{"compound": "hP16-B3W", "space_group": "P63/mmc, #194", "system": "neutral W vacancy (V_W) (site 1 of 2), in the boron-rich limit, using a cell of 48 atoms", "method": "hybrid DFT (HSE06)", "remark": "doubtful: it includes the strain energy of another functional's geometry", "energy of formation [eV]": 5.5}
{"compound": "Al2CuSe4", "space_group": "I-42m, #121", "method": "DFT (r2SCAN)", "a-axis length [Å]": 5.297, "lattice constant c [Å]": 11.66}
{"compound": "AgPd4Sr", "space_group": "F-43m, #216", "method": "AM05", "electronic DOS in a window of about ±0.4 eV centered on the Fermi energy [states/eV per atom]": 0.603}
{"compound": "NbW4Zr", "space_group": "F-43m, #216", "system": "Fe dopant on a W site (Fe_W), 1-in-16 replacement", "method": "hybrid DFT (HSE06)", "substitution energy [eV]": 2.0}
{"compound": "Hf2NbS3Te3", "space_group": "P3m1, #156", "system": "neutral Te vacancy (V_Te) (site 3 of 3), 36-site supercell, all Δμ = 0 relative to the elemental phases", "method": "r²SCAN+D3(BJ)", "energy of formation [eV]": 2.9}
{"compound": "IrLaZn", "space_group": "P-6m2, #187", "method": "DFT (r2SCAN)", "ΔE_f [eV per atom]": -0.6}
{"compound": "AlGaTe5", "space_group": "I-4, #82", "method": "DFT (PBEsol)", "hole eff. mass (directional harmonic avg.) [mₑ]": 0.381, "isotropic shear modulus μ (Hill approximation) [GPa]": 19.66, "Young's modulus (Voigt–Reuss–Hill average) [GPa]": 45.67, "maximum phonon frequency at Γ (simulation cell) [cm⁻¹]": 314.6, "formation energy referenced to the I4/m phases of Ga2Te5 and Al2Te5 [meV per atom]": 0.957, "Poisson's ratio (Voigt–Reuss–Hill average)": 0.161}
{"compound": "B8Co7Ni", "space_group": "Pm, #6", "system": "neutral O interstitial (O_i), 32-site supercell", "method": "DFT (r2SCAN)", "remark": "doubtful: the average over energy may be far from the value at the Fermi level itself, and can even change the other way", "electronic DOS in a window of about ±0.4 eV centered on the Fermi energy [states/eV per atom]": 0.359}
{"compound": "(11-20)-oriented ordered Ag3In0.5Al0.5 surface", "space_group": "R-3, #148", "system": "7.6 Å thick film", "method": "r²SCAN+SOC", "γ_surf [J/m^2]": 0.9}
{"compound": "Cs4In2S5", "space_group": "P-1", "system": "Tl substituting for Cs (4-fold site), 1 in 16", "method": "hybrid DFT (HSE06)", "calculated largest gap near E_F [eV]": 3.208, "calculated energy separation between the highest filled and lowest empty states [eV]": 3.208}
{"compound": "ordered SnSi2.5Ge0.5C3", "space_group": "Cm, #8", "system": "Ga dopant on a Si site (Ga_Si) (site 2 of 5), 10% Ga doping", "method": "DFT (r2SCAN)", "electronic DOS in a window of about ±0.4 eV centered on the Fermi energy [states/eV per atom]": 0.037}
{"compound": "AgCu7", "space_group": "P2/m, #10", "system": "Li dopant on a Cu site (Li_Cu) (site 5 of 5), 1-in-28 replacement", "method": "BEEF-vdW", "electronic DOS in a window of about ±0.4 eV centered on the Fermi energy [states/eV per atom]": 0.282}
{"compound": "Ti3Sn", "space_group": "Pm-3m", "system": "La substituting for Ti, 1 in 24", "method": "r²SCAN+SOC", "substitution energy [eV]": 1.2}
{"compound": "(100)-oriented Cu5Sn surface", "space_group": "Cmmm, #65", "system": "5.7 Å thick film", "method": "DFT (PBEsol)", "γ_surf [J/m^2]": 1.4}
{"compound": "(010)-oriented ordered Mg0.2Hg0.8Se0.2Te0.8 surface", "space_group": "Imm2, #44", "system": "9.1 Å thick film", "method": "DFT (PBEsol)", "electron affinity χ [eV]": 4.4}
{"compound": "P2Se4Zr5", "space_group": "C2/m, #12", "system": "Pb dopant on a Zr site (Pb_Zr) (site 1 of 3), 1-in-15 replacement", "method": "HSE06+D3(BJ)", "substitution energy [eV]": 4.0}